Simulation summary

1. IrPtRuV (space group Pmmm, orthorhombic): DFT-r2SCAN real part ε1 of the complex permittivity for 633 nm light -2.0, optical dielectric constant (imaginary part, 633 nm) 52
2. B₂FeNi₃ (space group Fmm2, orthorhombic): DFT-r2SCAN Fe-3d N(EF) per eV per Fe atom 1.15, Ni-3d N(EF) per eV per Ni atom 0.62, B-2p N(EF) per eV per B atom 0.18
3. FNpO (space group Pmmn, orthorhombic): r2SCAN shifted to the HSE06 gap refractive index for 589 nm light polarised parallel to the a-axis 2.24, refractive index n along [010] at λ = 589 nm 2.20, nc(589 nm) 2.09
4. O₁₂Rb₂SrV₄ (space group P4/nbm, tetragonal): r2SCAN shifted to the HSE06 gap direct absorption edge (α = 1 μm⁻¹) 4.62 eV, theoretical E_onset − Eg 0.21 eV, direct absorption edge (α = 10 μm⁻¹) 4.96 eV, direct contribution to the absorption coefficient at 589 nm 0.00 per μm, ideal PCE at 0.5 μm absorber thickness (direct transitions only) 0.0 %